Simulation summary

Compound & Space group & Functional & Result \\
\hline
rhombohedral CoAgSn$_6$ & R$\bar{3}$ & PET-OMat-S (machine-learned potential) & G$_H$ 15.03 GPa; Young's modulus (Voigt–Reuss–Hill average) 40.96 GPa; single-crystal elastic constant C11 83.42 GPa; single-crystal elastic constant C12 50.59 GPa; single-crystal elastic constant C13 43.52 GPa; single-crystal elastic constant C33 45.54 GPa \\
orthorhombic Sn$_2$PbCdSe$_4$ & Cmmm & vdW-DF-cx & G$_H$ 25.71 GPa; Young's modulus (Voigt–Reuss–Hill average) 67.30 GPa; ν (Hill average) 0.309; longitudinal acoustic velocity (polycrystalline average) 3.693 km/s; shear sound speed (polycrystalline) 1.942 km/s; Debye temperature Θ$_D$ from the average sound velocity 216.7 K \\
hexagonal Mg$_7$Sn & P$\bar{6}$m2 & MACE-MPA-0 (machine-learned potential) & G$_H$ 16.36 GPa; Young's modulus (Voigt–Reuss–Hill average) 43.25 GPa; single-crystal elastic constant C11 62.59 GPa; single-crystal elastic constant C12 30.15 GPa; single-crystal elastic constant C13 27.92 GPa; single-crystal elastic constant C33 66.71 GPa \\
triclinic ZnSc$_3$AsTe$_4$ & P1 & PET-OMAD-S (machine-learned potential) & G$_H$ 5.82 GPa; Young's modulus (Voigt–Reuss–Hill average) 16.17 GPa; ν (Hill average) 0.389; longitudinal acoustic velocity (polycrystalline average) 2.660 km/s; shear sound speed (polycrystalline) 1.134 km/s; Debye temperature Θ$_D$ from the average sound velocity 120.2 K \\
K5AuCl4 & C2/m & PET-OMAD-S+D3(BJ) (machine-learned potential) & G$_H$ 9.44 GPa; Young's modulus (Voigt–Reuss–Hill average) 24.73 GPa; ν (Hill average) 0.310; longitudinal acoustic velocity (polycrystalline average) 3.382 km/s; shear sound speed (polycrystalline) 1.776 km/s; Debye temperature Θ$_D$ from the average sound velocity 191.1 K \\
Ta7W & Cmmm & EAM (force field) & G$_H$ 74.63 GPa; Young's modulus (Voigt–Reuss–Hill average) 199.5 GPa; ν (Hill average) 0.337; longitudinal acoustic velocity (polycrystalline average) 4.219 km/s; shear sound speed (polycrystalline) 2.093 km/s; Debye temperature Θ$_D$ from the average sound velocity 268.5 K \\
monoclinic RbRh$_3$O$_6$ & C2/m & PET-OMat-S (machine-learned potential) & G$_H$ 27.41 GPa; Young's modulus (Voigt–Reuss–Hill average) 69.88 GPa; ν (Hill average) 0.275; longitudinal acoustic velocity (polycrystalline average) 4.234 km/s; shear sound speed (polycrystalline) 2.360 km/s; Debye temperature Θ$_D$ from the average sound velocity 307.1 K \\
CuTlSe2 & P-4m2 & BEEF-vdW & G$_H$ 15.39 GPa; Young's modulus (Voigt–Reuss–Hill average) 41.06 GPa; single-crystal elastic constant C11 66.29 GPa; single-crystal elastic constant C12 22.96 GPa; single-crystal elastic constant C13 35.05 GPa; single-crystal elastic constant C33 52.01 GPa \\
Al4P2AsSb & P3m1 & PET-OMat-S (machine-learned potential) & G$_H$ 35.49 GPa; Young's modulus (Voigt–Reuss–Hill average) 90.21 GPa; single-crystal elastic constant C11 110.5 GPa; single-crystal elastic constant C12 42.07 GPa; single-crystal elastic constant C13 36.95 GPa; single-crystal elastic constant C33 139.7 GPa \\
trigonal LaLuCu$_2$O$_4$ & P$\bar{3}$m1 & PBEsol & G$_H$ 27.77 GPa; Young's modulus (Voigt–Reuss–Hill average) 77.28 GPa; single-crystal elastic constant C11 166.5 GPa; single-crystal elastic constant C12 72.51 GPa; single-crystal elastic constant C13 92.49 GPa \\
tetragonal Sc$_2$RuAu & P4$_2$/mmc & PET-OMAD-S (machine-learned potential) & G$_H$ 51.71 GPa; Young's modulus (Voigt–Reuss–Hill average) 136.7 GPa; largest normal-mode wavenumber at the simulation cell's Brillouin-zone center 307.2 1/cm; total energy with respect to the Fm$\bar{3}$m-ordered phase -39.13 meV atom⁻¹; ν (Hill average) 0.322; longitudinal acoustic velocity (polycrystalline average) 4.593 km/s \\
cubic Ca$_3$GeO$_5$ & P$\bar{4}$3m & rigid-ion Morse (force field) & G$_H$ 21.57 GPa; Young's modulus (Voigt–Reuss–Hill average) 60.08 GPa; single-crystal elastic constant C11 107.8 GPa; single-crystal elastic constant C12 85.65 GPa; single-crystal elastic constant C44 33.60 GPa; ν (Hill average) 0.392 \\
trigonal Eu$_2$H$_3$I & P$\bar{3}$m1 & PBEsol & G$_H$ 27.07 GPa; Young's modulus (Voigt–Reuss–Hill average) 67.06 GPa; single-crystal elastic constant C11 87.35 GPa; single-crystal elastic constant C12 26.16 GPa; single-crystal elastic constant C13 20.88 GPa; single-crystal elastic constant C33 76.26 GPa \\
monoclinic Ag$_9$Cu & C2/m & PET-OMat-S (machine-learned potential) & G$_H$ 22.46 GPa; Young's modulus (Voigt–Reuss–Hill average) 62.19 GPa; ν (Hill average) 0.384; longitudinal acoustic velocity (polycrystalline average) 3.468 km/s; shear sound speed (polycrystalline) 1.503 km/s; Debye temperature Θ$_D$ from the average sound velocity 195.5 K \\
Ta3Nb5 & R32 & MACE-MPA-0 (machine-learned potential) & G$_H$ 42.68 GPa; Young's modulus (Voigt–Reuss–Hill average) 118.8 GPa; single-crystal elastic constant C11 236.0 GPa; single-crystal elastic constant C12 152.1 GPa; single-crystal elastic constant C13 159.7 GPa; single-crystal elastic constant C33 237.2 GPa \\
tetragonal ordered Ga$_{0.5}$Al$_{0.5}$P$_{0.5}$Sb$_{0.5}$ & P$\bar{4}$m2 & PBEsol & G$_H$ 37.19 GPa; Young's modulus (Voigt–Reuss–Hill average) 93.95 GPa; single-crystal elastic constant C11 124.0 GPa; single-crystal elastic constant C12 25.90 GPa; single-crystal elastic constant C13 48.30 GPa \\
tetragonal CeGd$_2$In$_3$ & P4/mmm & PET-OMat-S (machine-learned potential) & G$_H$ 19.31 GPa; Young's modulus (Voigt–Reuss–Hill average) 49.91 GPa; single-crystal elastic constant C11 55.65 GPa; single-crystal elastic constant C12 23.90 GPa; single-crystal elastic constant C13 48.40 GPa; single-crystal elastic constant C33 68.48 GPa \\
rhombohedral CsPtF$_6$ & R$\bar{3}$m & PET-MAD-S 1.6 (machine-learned potential) & G$_H$ 6.32 GPa; Young's modulus (Voigt–Reuss–Hill average) 16.96 GPa; single-crystal elastic constant C11 35.22 GPa; single-crystal elastic constant C12 12.40 GPa; single-crystal elastic constant C13 6.26 GPa; single-crystal elastic constant C33 41.24 GPa \\
rhombohedral Ga$_6$BAs$_7$ & R3m & PET-MAD-S 1.6 (machine-learned potential) & G$_H$ 44.53 GPa; Young's modulus (Voigt–Reuss–Hill average) 110.0 GPa; single-crystal elastic constant C11 131.3 GPa; single-crystal elastic constant C12 39.14 GPa; single-crystal elastic constant C13 32.23 GPa; single-crystal elastic constant C33 151.9 GPa \\
Zr3Ta3Si4 & Amm2 & PET-OMat-S (machine-learned potential) & G$_H$ 105.7 GPa; Young's modulus (Voigt–Reuss–Hill average) 262.6 GPa; ν (Hill average) 0.243; longitudinal acoustic velocity (polycrystalline average) 5.885 km/s; shear sound speed (polycrystalline) 3.431 km/s; Debye temperature Θ$_D$ from the average sound velocity 439.1 K \\
Ga2BAs2Sb & P3m1 & PBEsol & G$_H$ 42.73 GPa; Young's modulus (Voigt–Reuss–Hill average) 107.8 GPa; single-crystal elastic constant C11 130.2 GPa; single-crystal elastic constant C12 49.17 GPa; single-crystal elastic constant C13 35.62 GPa; single-crystal elastic constant C33 181.7 GPa \\
monoclinic CoPtPdNi & P2/m & EAM (force field) & G$_H$ 60.79 GPa; Young's modulus (Voigt–Reuss–Hill average) 166.3 GPa; ν (Hill average) 0.367; longitudinal acoustic velocity (polycrystalline average) 4.643 km/s; shear sound speed (polycrystalline) 2.125 km/s; Debye temperature Θ$_D$ from the average sound velocity 303.8 K \\
rhombohedral TaRuCoAl$_9$ & R3 & PET-OMat-S (machine-learned potential) & G$_H$ 56.27 GPa; Young's modulus (Voigt–Reuss–Hill average) 145.6 GPa; single-crystal elastic constant C11 168.2 GPa; single-crystal elastic constant C12 91.77 GPa; single-crystal elastic constant C13 78.12 GPa; single-crystal elastic constant C33 234.6 GPa \\
rhombohedral La$_2$ScTe & R$\bar{3}$m & SevenNet-l3i5 (machine-learned potential) & G$_H$ 13.31 GPa; Young's modulus (Voigt–Reuss–Hill average) 35.48 GPa; single-crystal elastic constant C11 46.27 GPa; single-crystal elastic constant C12 20.16 GPa; single-crystal elastic constant C13 33.28 GPa; single-crystal elastic constant C33 70.90 GPa \\